Computed values

formula, symmetry, system, method, remark, result
CdAs2, I4122, "Mn substituting for As, 1 in 16", HSE06, -, calculated highest occupied to lowest unoccupied eigenvalue gap 0.198 eV; total spin magnetic moment of the cell 4 Bohr magnetons; max. atomic spin moment m_s 4.082 Bohr magnetons
CoCN2, P63/mmc, "neutral C vacancy, 32-atom cell", r2SCAN+rVV10, -, DOS within ~0.4 eV of E_F 0.328 states/eV per atom
ordered Ge0.8Si0.2, "Cm, #8", "boron substituting for silicon (site 2 of 2), 1 out of 6", HSE06, doubtful, ΔE_sub 1.2 eV
(010)-oriented ordered Hg0.5Zn0.5Se surface, "Cm, #8", 8.3 Å thin film, r2SCAN+rVV10, -, calculated energy gap 1.4 eV
K2ZrF6, "C2/c, #15", "oxygen substituting for fluorine (5-fold site), 1 out of 24", PBEsol, -, total spin magnetic moment of the cell 1 Bohr magnetons; max. atomic spin moment m_s 0.778 Bohr magnetons
(100)-oriented ThCrS3 surface, "Pnma, #62", 14.2 Å thin film, HSE06, not the ground state, magnetic moment 0.8 Bohr magnetons per atom
TeP2O6F2, "P-3, #147", "free-standing 2D crystal, number of layers: 2", r2SCAN+D3(BJ), -, cleaving energy 0.2 J/m^2
(100)-oriented PdCu3 surface, "I4/mmm, #139", 9.2 Å thin film, HSE06, "doubtful: the k-mesh, or the interpolation on it, may be too coarse", work function 4.6 eV
Sr2Pd4CuGe3, "C222, #21", -, r²SCAN, -, cell length a 6.181 Å; lattice parameter b 6.213 Å; unit-cell edge length c 10.12 Å
wolframite-type InNbO4, -, "lutetium substituting for niobium, doped with 25% lutetium", HSE06, -, cell length a 4.819 Å; lattice parameter b 5.892 Å; unit-cell edge length c 5.290 Å; average nearest-neighbor distance at the 6-coordinate dopant site 2.179 Å; per-atom volume change ΔV/V_0 4.203 %
Co7Pd4Ni5, "Pmm2, #25", "iridium substituting for cobalt (site 5 of 7), doped with 14.3% iridium", r²SCAN, -, DOS within ~0.4 eV of E_F 1.017 states/eV per atom; spin polarisation near the Fermi level -66.55 %; total spin magnetic moment of the cell 17.52 Bohr magnetons; max. atomic spin moment m_s 2.120 Bohr magnetons
(110)-oriented IrRhCoAl3 surface, "P4mm, #99", 4.2 Å thin film, LDA, -, magnetic moment 0.1 Bohr magnetons per atom